At the r²SCAN+rVV10 level, the band of the O-H stretch of weakly hydrogen-bonded OH bonded to Si (the lower in wavenumber of 2 such; one mode per cell) at the reacting site after the step La-O-H* + HfCl4 → La-O-HfCl3* + HCl (earlier: LaCp3 binds at O-H and loses Cp as CpH, then H2O replaces the grafted group's Cp with OH, releasing CpH (twice)) on α-cristobalite SiO2(101) with a single-silanol density of 4.9 nm⁻² (1.6 nm² per periodic cell) (remark: not checked against measurements; the product may have lower forms) shows an IR intensity per cell with the field normal to the surface of 97 km/mol.
At the r²SCAN+rVV10 level, the band of the Ge-H stretch of GeH bonded to three Si (2 modes per cell) at the reacting site before the step H* + H* → H2(g) (at two neighbouring top atoms (Ge-H and Ge-H)) on H-covered Si(111) surface (1.2 nm² per periodic cell) (remark: not checked against measurements) shows an IR intensity per cell with the field normal to the surface of 49 km/mol.